Simulation summary

HSE06 predicts that ordered Ba0.125Ca0.875Pb2 (Pm) (remark: doubtful: the cell and its end members may not have kept one structure) has an energy of mixing from BaPb2 and CaPb2 in the Pnma structure of 11.93 meV/atom.